Calculated properties

According to hybrid DFT (HSE06), a Co_i center in hexagonal La2O3 (P-3m1, no. 164) has a minimum Co–O interatomic distance in charge state +5 of 1.72 Å, a minimum Co–O interatomic distance in charge state +4 of 1.76 Å, a minimum Co–O interatomic distance in charge state +3 of 1.91 Å, a minimum Co–O interatomic distance in charge state +2 of 2.22 Å, a minimum Co–O interatomic distance in charge state +1 of 2.30 Å and a minimum Co–O interatomic distance in charge state 0 of 1.77 Å.
According to DFT (r2SCAN), a Co_i center in Aurivillius-phase SrBi2Ta2O9 (Cmc21, no. 36) (remark: this charge state isn't settled) has a minimum Co–O interatomic distance in charge state +2 of 1.81 Å.
At the DD-RSH-CAM level, a Co_Ti center in tetragonal BaTiO3 (remark: the perfect host is probably unstable at 0 K; this charge state isn't settled) shows a minimum Co–O interatomic distance in charge state +3 of 1.75 Å and an off-center distance of the Co dopant, charge state +3 of 0.57 Å.